Computed values

When an O atom (bonded to 1 In, 1 Ga and 1 Zn; 2.64 Å from the defect) at interstitial H (charge -1; as a hydroxyl; nearest metals Ga at 2.4 Å, Ga at 2.4 Å, Zn at 2.6 Å, Ga at 3.2 Å and Ga at 3.3 Å) in a-InGaZnO$_4$ cooled at a rate of 3 × 10¹² K/s is calculated with LAK on r2SCAN geometries (remark: such values missed their lab check; a learned potential made the glass; it may ionize in a larger cell; metals trap two of the electrons, and in HSE06 such forms are almost never as stable as charge +1), the C_Q(¹⁷O) is 4.93 MHz.

When an O atom (bonded to 3 Zn; 3.23 Å from the defect) at interstitial H (charge +1; as a hydroxyl; nearest metals Zn at 2.3 Å, Zn at 2.4 Å, Ga at 2.8 Å, Zn at 3.1 Å and Ga at 3.2 Å) in a-InGaZnO (In:Ga:Zn = 1:1:2) is calculated with HSE06 on r2SCAN geometries (remark: such values missed their lab check; a learned potential made the glass), the C_Q(¹⁷O) is 5.53 MHz.

When an O atom (bonded to 3 In and 1 Ga; to 2 In and 1 Ga without the defect; 3.33 Å from the defect) at an O vacancy holding one H (charge -1; as H on metal; the missing O was bonded to 3 In and 1 Ga; nearest metals In at 1.9 Å, Ga at 2.1 Å, In at 2.1 Å, In at 2.6 Å and In at 3.3 Å) in amorphous In-Ga oxide (In:Ga = 2:1) is calculated with LAK on r2SCAN geometries (remark: such values missed their lab check; a learned potential made the glass; the structure isn't a minimum in HSE06; it may ionize in a larger cell; metals trap two of the electrons, and in HSE06 such forms are almost never as stable as charge +1), the C_Q(¹⁷O) is 3.47 MHz.

When an O atom (bonded to 1 Ga and 3 Zn; 2.88 Å from the defect) at an O vacancy holding one H (charge +1; as H on metal; the missing O was bonded to 2 Ga and 1 Zn; nearest metals Zn at 1.9 Å, Ga at 2.0 Å, Ga at 2.4 Å, Zn at 3.2 Å and Ga at 3.3 Å) in amorphous gallium-zinc oxide (1:2 Ga:Zn) is calculated with r2SCAN meta-GGA (remark: such values missed their lab check; a learned potential made the glass), the C_Q(¹⁷O) is -2.67 MHz and the quadrupolar asymmetry is 0.26.

We ran r2SCAN meta-GGA on an O atom (bonded to 3 In and 1 Ga; to 2 In and 1 Ga without the defect; 3.77 Å from the defect) at interstitial H (charge +1; as a hydroxyl; nearest metals Ga at 2.4 Å, In at 2.6 Å, In at 2.8 Å, In at 2.9 Å and Zn at 3.2 Å) in a-InGaZnO (In:Ga:Zn = 10:1:1) (remark: such values missed their lab check; a learned potential made the glass; includes a lasting rearrangement of the glass) and found that its C_Q(¹⁷O) is -2.74 MHz and its quadrupolar asymmetry is 0.86.

We ran r2SCAN meta-GGA on an O atom (bonded to 3 In and 1 Zn; 3.07 Å from the defect) at an O vacancy with one H 4.1 Å away (charge -1; as H on metal; the missing O was bonded to 3 In and 1 Ga; the metals nearest to the vacant site are In at 1.6 Å, In at 1.7 Å, In at 2.5 Å, In at 3.3 Å and In at 3.4 Å) in a-InGaZnO (In:Ga:Zn = 4:1:1) (remark: such values missed their lab check; a learned potential made the glass; it may ionize in a larger cell; metals trap two of the electrons, and in HSE06 such forms are almost never as stable as charge +1) and found that its C_Q(¹⁷O) is 3.59 MHz and its quadrupolar asymmetry is 0.35.

When an O atom (bonded to 2 In and 1 Ga; 2.38 Å from the defect) at interstitial H (charge -1; as H on metal; nearest metals Ga at 1.7 Å, In at 1.8 Å, Ga at 2.7 Å, In at 3.1 Å and Ga at 3.3 Å) in amorphous indium-gallium oxide (1:1 In:Ga) is calculated with LAK on r2SCAN geometries (remark: such values missed their lab check; a learned potential made the glass; usually not the lowest form at this charge; includes a lasting rearrangement of the glass), the C_Q(¹⁷O) is 4.50 MHz.

We ran r2SCAN meta-GGA on an O atom (bonded to 3 Ga; 3.98 Å from the defect) at interstitial H (charge +1; as a hydroxyl; nearest metals Ga at 2.4 Å, Ga at 2.5 Å, In at 2.5 Å, Ga at 2.7 Å and Ga at 3.3 Å) in amorphous indium-gallium oxide (1:5 In:Ga) (remark: such values missed their lab check; a learned potential made the glass) and found that its C_Q(¹⁷O) is 4.65 MHz and its quadrupolar asymmetry is 0.27.

When an O atom (bonded to 2 In and 1 Ga; 2.78 Å from the defect) at interstitial H (charge +1; as a hydroxyl; nearest metals Zn at 2.4 Å, In at 2.5 Å, Zn at 2.5 Å, Ga at 2.6 Å and Zn at 2.7 Å) in a-InGaZnO (In:Ga:Zn = 3:2:1) is calculated with HSE06 on r2SCAN geometries (remark: such values missed their lab check; a learned potential made the glass), the C_Q(¹⁷O) is 5.42 MHz.

When an O atom (neighbours Ga at 1.88 Å (which has 3 O), Ga at 1.88 Å (4 O), Ga at 1.92 Å (4 O); 2.52 Å from the defect) at an O vacancy holding one H (charge -1; as H on metal; the missing O was bonded to 3 Ga; nearest metals Ga at 1.6 Å, Ga at 2.1 Å, Ga at 2.9 Å, In at 3.1 Å and In at 3.4 Å) in amorphous indium-gallium oxide (1:2 In:Ga) is calculated with HSE06 on r2SCAN geometries (remark: such values missed their lab check; a learned potential made the glass; metals trap two of the electrons, and in HSE06 such forms are almost never as stable as charge +1; includes a lasting rearrangement of the glass), the C_Q(¹⁷O) is 6.01 MHz and the quadrupolar asymmetry is 0.11.

We ran r2SCAN meta-GGA on an O atom (bonded to 3 Ga; 2.81 Å from the defect) at interstitial H (charge -1; as H on metal; nearest metals Ga at 1.6 Å, Ga at 2.3 Å, Ga at 2.8 Å, Ga at 2.9 Å and Zn at 3.0 Å) in amorphous gallium-zinc oxide (5:1 Ga:Zn) (remark: such values missed their lab check; a learned potential made the glass; usually not the lowest form at this charge) and found that its C_Q(¹⁷O) is 5.71 MHz and its quadrupolar asymmetry is 0.17.

When an O atom (bonded to 4 Zn at 1.99 to 2.05 Å) in amorphous In-Zn oxide (In:Zn = 1:5) (defect-free, quenched sample 4) is calculated with LAK on r2SCAN geometries (remark: such values missed their lab check; a learned potential made the glass; the sign means little, as η is near 1), the C_Q(¹⁷O) is -1.37 MHz.